Task: estimate the r2SCAN meta-GGA result for Rh4Ir2Pt3 (space group C2/m, #12).
Answer: DOS at the Fermi level 1.32 per eV per atom

Task: estimate the r2SCAN meta-GGA result for V2GaSn2 (space group Cmce, #64).
Answer: DOS at the Fermi level 0.30 per eV per atom